{"formula": "Mn3SiC", "sg": "I4/mcm", "xc": "MACE-MPA-0 (machine-learned potential)", "elastic stiffness constant C44 [GPa]": 41.15, "largest normal-mode wavenumber at the simulation cell's Brillouin-zone center [cm^-1]": 553.7, "Poisson's ratio (Hill)": 0.320, "longitudinal sound velocity vl (polycrystalline) [km/s]": 6.488, "polycrystalline shear wave velocity [km/s]": 3.340, "Debye temperature from elastic wave velocities [K]": 510.1}
{"formula": "hexagonal Ge2Nb3SiTi3", "sg": "No. 189", "xc": "PET-MAD-S 1.6 (machine-learned potential)", "elastic stiffness constant C44 [GPa]": 95.36, "largest normal-mode wavenumber at the simulation cell's Brillouin-zone center [cm^-1]": 455.5, "Poisson's ratio (Hill)": 0.265, "longitudinal sound velocity vl (polycrystalline) [km/s]": 6.348, "polycrystalline shear wave velocity [km/s]": 3.591, "Debye temperature from elastic wave velocities [K]": 469.4}
{"formula": "tetragonal BeN2OSr3", "sg": "No. 123", "xc": "MACE-MPA-0 (machine-learned potential)", "elastic stiffness constant C44 [GPa]": 24.95, "Poisson's ratio (Hill)": 0.285, "longitudinal sound velocity vl (polycrystalline) [km/s]": 5.468, "polycrystalline shear wave velocity [km/s]": 2.997, "Debye temperature from elastic wave velocities [K]": 384.6}
{"formula": "rhombohedral BeCl6GeKNa", "sg": "No. 146", "xc": "MACE-MPA-0 (machine-learned potential)", "elastic stiffness constant C44 [GPa]": 4.87, "largest normal-mode wavenumber at the simulation cell's Brillouin-zone center [cm^-1]": 697.0, "mixing energy relative to K2BeGeCl6 and Na2BeGeCl6 in the R3 structure [meV atom⁻¹]": 5.978, "Poisson's ratio (Hill)": 0.335, "longitudinal sound velocity vl (polycrystalline) [km/s]": 3.080, "polycrystalline shear wave velocity [km/s]": 1.534}
{"formula": "tetragonal CrNi5Zn4", "sg": "No. 123", "xc": "MACE-MPA-0 (machine-learned potential)", "elastic stiffness constant C44 [GPa]": 110.8, "Poisson's ratio (Hill)": 0.305, "longitudinal sound velocity vl (polycrystalline) [km/s]": 5.388, "polycrystalline shear wave velocity [km/s]": 2.856, "Debye temperature from elastic wave velocities [K]": 415.6}
{"formula": "rhombohedral As3Cd2KZn2", "sg": "No. 166", "xc": "PET-MAD-S 1.6 (machine-learned potential)", "elastic stiffness constant C44 [GPa]": 15.01, "Poisson's ratio (Hill)": 0.278, "longitudinal sound velocity vl (polycrystalline) [km/s]": 3.729, "polycrystalline shear wave velocity [km/s]": 2.068, "Debye temperature from elastic wave velocities [K]": 236.2}
{"formula": "tetragonal CsI3K2", "sg": "No. 139", "xc": "HSEsol", "elastic stiffness constant C44 [GPa]": 2.94, "Poisson's ratio (Hill)": 0.294, "longitudinal sound velocity vl (polycrystalline) [km/s]": 2.323, "polycrystalline shear wave velocity [km/s]": 1.255, "Debye temperature from elastic wave velocities [K]": 114.6}
{"formula": "rhombohedral Br2CsF12Rb", "sg": "No. 166", "xc": "PET-MAD-S 1.6 (machine-learned potential)", "elastic stiffness constant C44 [GPa]": 1.36, "largest normal-mode wavenumber at the simulation cell's Brillouin-zone center [cm^-1]": 584.6, "mixing energy relative to CsBrF6 and RbBrF6 in the R-3m structure [meV atom⁻¹]": 1.871, "Poisson's ratio (Hill)": 0.353}
{"formula": "SrZn2P2", "sg": "I4/mmm", "xc": "SevenNet-0 (machine-learned potential)", "elastic stiffness constant C44 [GPa]": 3.09, "Poisson's ratio (Hill)": 0.409}
{"formula": "CdZn4Se4Te", "sg": "R3m", "xc": "PET-MAD-S 1.6 (machine-learned potential)", "elastic stiffness constant C44 [GPa]": 20.55, "Poisson's ratio (Hill)": 0.304, "longitudinal sound velocity vl (polycrystalline) [km/s]": 3.973, "polycrystalline shear wave velocity [km/s]": 2.109, "Debye temperature from elastic wave velocities [K]": 240.2}
{"formula": "rhombohedral Mo12NbTa", "sg": "No. 148", "xc": "PET-OMat-S (machine-learned potential)", "elastic stiffness constant C44 [GPa]": 117.3, "largest normal-mode wavenumber at the simulation cell's Brillouin-zone center [cm^-1]": 261.9, "mixing energy relative to NbMo6 and TaMo6 in the R-3 structure [meV atom⁻¹]": -0.201, "Poisson's ratio (Hill)": 0.314, "longitudinal sound velocity vl (polycrystalline) [km/s]": 5.977, "polycrystalline shear wave velocity [km/s]": 3.111}
{"formula": "trigonal AgCu2Sb2Sr", "sg": "No. 164", "xc": "PET-MAD-S 1.6 (machine-learned potential)", "elastic stiffness constant C44 [GPa]": 20.40, "Poisson's ratio (Hill)": 0.383, "longitudinal sound velocity vl (polycrystalline) [km/s]": 3.391, "polycrystalline shear wave velocity [km/s]": 1.477, "Debye temperature from elastic wave velocities [K]": 176.9}
{"formula": "rhombohedral CoFe2Ni4", "sg": "No. 160", "xc": "PET-OMat-S (machine-learned potential)", "elastic stiffness constant C44 [GPa]": 57.32, "Poisson's ratio (Hill)": 0.314, "longitudinal sound velocity vl (polycrystalline) [km/s]": 5.500, "polycrystalline shear wave velocity [km/s]": 2.863, "Debye temperature from elastic wave velocities [K]": 428.6}
{"formula": "rhombohedral CuK2P2Rb3", "sg": "No. 166", "xc": "GGA-PBEsol", "elastic stiffness constant C44 [GPa]": 5.21, "Poisson's ratio (Hill)": 0.295, "longitudinal sound velocity vl (polycrystalline) [km/s]": 3.208, "polycrystalline shear wave velocity [km/s]": 1.728, "Debye temperature from elastic wave velocities [K]": 184.9}
{"formula": "CsLi5Bi2", "sg": "P3m1", "xc": "PET-MAD-S 1.6+D3(BJ) (machine-learned potential)", "elastic stiffness constant C44 [GPa]": 5.16, "largest normal-mode wavenumber at the simulation cell's Brillouin-zone center [cm^-1]": 432.9, "Poisson's ratio (Hill)": 0.220}
{"formula": "trigonal As2S6Sr", "sg": "No. 162", "xc": "PET-OMAD-S (machine-learned potential)", "elastic stiffness constant C44 [GPa]": 18.47, "largest normal-mode wavenumber at the simulation cell's Brillouin-zone center [cm^-1]": 358.1, "Poisson's ratio (Hill)": 0.346, "longitudinal sound velocity vl (polycrystalline) [km/s]": 4.564, "polycrystalline shear wave velocity [km/s]": 2.215, "Debye temperature from elastic wave velocities [K]": 260.3}
{"formula": "tetragonal As4CdSi2Zn", "sg": "No. 82", "xc": "PET-OMat-S (machine-learned potential)", "elastic stiffness constant C44 [GPa]": 46.32, "Poisson's ratio (Hill)": 0.262, "longitudinal sound velocity vl (polycrystalline) [km/s]": 4.804, "polycrystalline shear wave velocity [km/s]": 2.728, "Debye temperature from elastic wave velocities [K]": 315.2}
{"formula": "orthorhombic AuCu2Zn", "sg": "No. 22", "xc": "PET-MAD-S 1.6 (machine-learned potential)", "elastic stiffness constant C44 [GPa]": 60.88, "Poisson's ratio (Hill)": 0.343, "longitudinal sound velocity vl (polycrystalline) [km/s]": 3.943, "polycrystalline shear wave velocity [km/s]": 1.930, "Debye temperature from elastic wave velocities [K]": 270.8}
{"formula": "cubic CoPTe", "sg": "No. 198", "xc": "GGA-PBEsol", "elastic stiffness constant C44 [GPa]": 82.64, "Poisson's ratio (Hill)": 0.210, "longitudinal sound velocity vl (polycrystalline) [km/s]": 6.067, "polycrystalline shear wave velocity [km/s]": 3.675, "Debye temperature from elastic wave velocities [K]": 480.2}
{"formula": "trigonal Bi2O6Pb", "sg": "No. 162", "xc": "r²SCAN", "elastic stiffness constant C44 [GPa]": 37.32, "Poisson's ratio (Hill)": 0.315, "longitudinal sound velocity vl (polycrystalline) [km/s]": 4.049, "polycrystalline shear wave velocity [km/s]": 2.105, "Debye temperature from elastic wave velocities [K]": 277.9}
{"formula": "tetragonal CFeGaLa2", "sg": "No. 123", "xc": "HSE", "remark": "doubtful", "elastic stiffness constant C44 [GPa]": 38.68, "Poisson's ratio (Hill)": 0.266, "longitudinal sound velocity vl (polycrystalline) [km/s]": 4.578, "polycrystalline shear wave velocity [km/s]": 2.587, "Debye temperature from elastic wave velocities [K]": 303.4}
{"formula": "tetragonal EuZn11", "sg": "No. 141", "xc": "PET-OMat-S (machine-learned potential)", "elastic stiffness constant C44 [GPa]": 40.11, "Poisson's ratio (Hill)": 0.263}
{"formula": "trigonal Co7Ni2", "sg": "No. 162", "xc": "EAM (force field)", "elastic stiffness constant C44 [GPa]": 60.09, "Poisson's ratio (Hill)": 0.344, "longitudinal sound velocity vl (polycrystalline) [km/s]": 5.994, "polycrystalline shear wave velocity [km/s]": 2.921, "Debye temperature from elastic wave velocities [K]": 432.6}
{"formula": "hexagonal calcium ruthenium trioxide", "sg": "No. 182", "xc": "MACE-MPA-0 (machine-learned potential)", "elastic stiffness constant C44 [GPa]": 43.42, "Poisson's ratio (Hill)": 0.321, "longitudinal sound velocity vl (polycrystalline) [km/s]": 5.969, "polycrystalline shear wave velocity [km/s]": 3.066, "Debye temperature from elastic wave velocities [K]": 429.4, "measured": "CaRuO3 (Pnma): Debye temperature 370 K (calorimetric, from low-temperature T^3 term, 3 to 10 K)"}
{"formula": "rhombohedral AlCrF6", "sg": "No. 148", "xc": "GGA-PBEsol", "elastic stiffness constant C44 [GPa]": 71.95, "largest atomic spin magnetic moment [μB]": 2.502, "Poisson's ratio (Hill)": 0.040, "longitudinal sound velocity vl (polycrystalline) [km/s]": 5.496, "polycrystalline shear wave velocity [km/s]": 3.805, "Debye temperature from elastic wave velocities [K]": 547.6}
{"formula": "chalcopyrite copper aluminum telluride", "xc": "PET-OMat-S (machine-learned potential)", "elastic stiffness constant C44 [GPa]": 29.41, "Poisson's ratio (Hill)": 0.313, "longitudinal sound velocity vl (polycrystalline) [km/s]": 3.909, "polycrystalline shear wave velocity [km/s]": 2.038, "Debye temperature from elastic wave velocities [K]": 223.7, "measured": "Debye temperature 303 K (chalcopyrite)"}
{"formula": "tetragonal AgAuCuPd", "sg": "No. 99", "xc": "PET-MAD-S 1.6 (machine-learned potential)", "elastic stiffness constant C44 [GPa]": 53.18, "Poisson's ratio (Hill)": 0.375, "longitudinal sound velocity vl (polycrystalline) [km/s]": 3.620, "polycrystalline shear wave velocity [km/s]": 1.620, "Debye temperature from elastic wave velocities [K]": 218.7}
{"formula": "tetragonal Ag2Cl3Na", "sg": "No. 139", "xc": "PET-OMAD-S+D3(BJ) (machine-learned potential)", "elastic stiffness constant C44 [GPa]": 7.13, "Poisson's ratio (Hill)": 0.382, "longitudinal sound velocity vl (polycrystalline) [km/s]": 3.669, "polycrystalline shear wave velocity [km/s]": 1.601, "Debye temperature from elastic wave velocities [K]": 199.3}
{"formula": "scheelite-type CaMoO4", "sg": "I41/a", "xc": "PET-OMat-S (machine-learned potential)", "elastic stiffness constant C44 [GPa]": 29.04, "Poisson's ratio (Hill)": 0.309, "longitudinal sound velocity vl (polycrystalline) [km/s]": 5.293, "polycrystalline shear wave velocity [km/s]": 2.784, "Debye temperature from elastic wave velocities [K]": 389.9, "measured": "C44 36.9 GPa (tetragonal 4/m, single crystal), Poisson's ratio 0.29, longitudinal speed of sound 5.634 km/s (293 K, Hill average from single-crystal elastic constants), transverse speed of sound 3.066 km/s (tetragonal, single crystal, 298 K, Hill average of single-crystal constants, adiabatic, ultrasonic pulse), Debye temperature 432.8 K (298 K, from elastic constants, Hill average from single-crystal elastic constants, ultrasonic pulse)"}
{"formula": "tetragonal AsO5Ta", "sg": "No. 85", "xc": "SevenNet-l3i5+D3(BJ) (machine-learned potential)", "elastic stiffness constant C44 [GPa]": 51.30, "Poisson's ratio (Hill)": 0.173, "longitudinal sound velocity vl (polycrystalline) [km/s]": 4.827, "polycrystalline shear wave velocity [km/s]": 3.036, "Debye temperature from elastic wave velocities [K]": 427.5}
{"formula": "PtCu3", "sg": "Fmmm", "xc": "MACE-MPA-0 (machine-learned potential)", "elastic stiffness constant C44 [GPa]": 79.49, "Poisson's ratio (Hill)": 0.348, "longitudinal sound velocity vl (polycrystalline) [km/s]": 4.277, "polycrystalline shear wave velocity [km/s]": 2.065, "Debye temperature from elastic wave velocities [K]": 294.1}
{"formula": "tetragonal Al2AuZr2", "sg": "No. 127", "xc": "PET-OMat-S (machine-learned potential)", "elastic stiffness constant C44 [GPa]": 100.4, "Poisson's ratio (Hill)": 0.215, "longitudinal sound velocity vl (polycrystalline) [km/s]": 5.302, "polycrystalline shear wave velocity [km/s]": 3.193, "Debye temperature from elastic wave velocities [K]": 394.1}